At the r2SCAN+rVV10 level, the etch step (*NH)3SiF + HF(g) + H2O(g) → (*NH)2SiF2 + *NH2 + H2O(g) (HF breaking the Si-N back bond, with H2O as the proton's relay; NH in place of three of the site's O neighbours) on hydroxylated low-cristobalite SiO2(101) with 4.9 non-geminal silanols per nm² (1.63 nm² surface cell) (remark: not checked against measurements) shows a co-adsorption energy of both molecules before reaction (negative if bound) of -1.33 eV, a reaction energy (from the separated reactants to the separated products, at the best site found) of -0.73 eV and a reaction energy (from the separated reactants to the adsorbed products, before desorption) of -1.18 eV.

According to RPBE//r2SCAN+rVV10, the etch step (*Si)2(*SiH)Si(NH2) + HF(g) + H2O(g) → (*Si)2SiF(NH2) + *SiH2 + H2O(g) (HF breaking the Si-Si dimer bond, with H2O as the proton's relay) on (100)-oriented silicon (2×1 surface, 1 NH2 + 1 H on each dimer, all NH2 on one side of the dimer row) (1.18 nm² surface cell) (remark: not checked against measurements) has a co-adsorption energy of both molecules before reaction (negative if bound) of -0.59 eV, a reaction energy (from the separated reactants to the separated products) of -0.84 eV, a reaction energy (from the separated reactants to the adsorbed products, before desorption) of -0.92 eV and a desorption energy of the gaseous product of 0.08 eV.

According to RPBE//r2SCAN+rVV10, the etch step (*N)2(*NH)SnF + HF(g) + H2O(g) → (*N)2SnF2···*NH2 + H2O(g) (HF adding across the Sn-N back bond (to *NH), with H2O as the proton's relay; Sn in place of the reacting Si atom) on β-Si3N4(0001) slab capped with 6.0 NH2/nm² and 6.0 NH/nm² (1.50 nm² surface cell) (remark: not checked against measurements) has a co-adsorption energy of both molecules before reaction (negative if bound) of -0.77 eV, a reaction energy (from the separated reactants to the separated products) of -0.61 eV, a reaction energy (from the separated reactants to the adsorbed products, before desorption) of -0.70 eV and a desorption energy of the gaseous product of 0.09 eV.

According to r2SCAN+rVV10, the etch step (*Ge)2SiF2 + HF(g) + H2O(g) → (*Ge)SiF3 + *GeH + H2O(g) (HF breaking the Si-Ge back bond, with H2O as the proton's relay; once the site has reacted with 1 HF) on Si0.5Ge0.5(100) (2×1) reconstruction with one H on each atom of the dimers (site with one Si atom initially bonded to two F (1.60, 1.60 Å) and two Ge (2.37, 2.37 Å), 1.22 nm² surface cell) (remark: not checked against measurements; one random arrangement of the alloy) has a co-adsorption energy of both molecules before reaction (negative if bound) of -0.86 eV, a reaction energy (from the separated reactants to the separated products) of -1.16 eV, a reaction energy (from the separated reactants to the adsorbed products, before desorption) of -1.30 eV and a desorption energy of the gaseous product of 0.15 eV.

At the ωB97M-V//r2SCAN+rVV10 level, the etch step *Hf + *OH + HF(g) + H2O(g) → *Hf-F + H2O(g) + H2O(g) (HF turning OH into H2O, with H2O as the proton's relay) on amorphous HfO2 with 6.7 OH per nm² (1.19 nm² cell) (remark: not checked against measurements; one patch of a glass that a learned potential made) shows a co-adsorption energy of both molecules before reaction (negative if bound) of -1.60 eV, a reaction energy (from the separated reactants to the separated products) of -0.54 eV, a reaction energy (from the separated reactants to the separated products, at the best site found) of -0.73 eV and a reaction energy (from the separated reactants to the adsorbed products, before desorption) of -1.68 eV.

According to RPBE//r2SCAN+rVV10, the etch step (*Ge)2(*GeH)GeF + HF(g) + NH3(g) → (*Ge)(*GeH)GeF2 + *GeH + NH3(g) (HF breaking the Ge-Ge back bond, with NH3 as the proton's relay) on Ge(100)-(2×1), with one H on each dimer atom (1.28 nm² cell) (remark: not checked against measurements) has a co-adsorption energy of both molecules before reaction (negative if bound) of -0.37 eV, a reaction energy (from the separated reactants to the separated products) of 0.41 eV, a reaction energy (from the separated reactants to the adsorbed products, before desorption) of 0.55 eV and a desorption energy of the gaseous product of -0.14 eV.

According to ωB97M-V//r2SCAN+rVV10, the etch step *TiF2 + *O + HF(g) + HF(g) → *TiF2-F + *O-H + HF(g) (HF splitting its H-F bond over TiF2 and O, with a second HF as the proton's relay) on fluorinated (110) facet of rutile-phase TiO2 bearing 5.2 terminally bonded and 5.2 bridge-bonded fluorine atoms per nm² (site with four Ti–O bonds (1.86, 1.90, 1.90, 2.02 Å) and two Ti–F bonds (1.97, 1.97 Å) on one Ti in the starting structure, 1.15 nm² per cell) (remark: not checked against measurements; sensitive to the slab's thickness; the surface is metastable, as it has a lower form) has a co-adsorption energy of both molecules before reaction (negative if bound) of -0.59 eV, a reaction energy (from the separated reactants to the separated products) of 0.55 eV and a reaction energy (from the separated reactants to the adsorbed products, before desorption) of 0.22 eV.